First-principles data

With r2SCAN, we obtain for an In atom (bonded to 6 O; to 5 O without the defect; 3.51 Å from the defect) at an O vacancy (charge +2; the missing O was bonded to 2 In, 1 Ga and 1 Zn; nearest metals In at 2.0 Å, Zn at 2.1 Å, Ga at 2.3 Å, In at 2.8 Å and In at 2.8 Å) in amorphous InGaZnO$_4$ cooled from the melt at 3 K/ps (remark: such values missed their lab check, which had only other elements; a learned potential made the glass; includes a lasting rearrangement of the glass) a ¹¹⁵In C_Q of 228 MHz and an electric-field-gradient (EFG) asymmetry η of 0.24.